Simulation summary

Task: estimate the r²SCAN+rVV10 result for 2H-TaS$_2$ in P6$_3$/mmc.
Answer: net magnetic moment 0.0 μB/atom

Task: estimate the r2SCAN result for Y$_2$MnNi$_3$Ge$_4$ in P$\bar{4}$m2.
Answer: log moment slope with log volume 0.75 and hydrostatic bulk modulus 119 GPa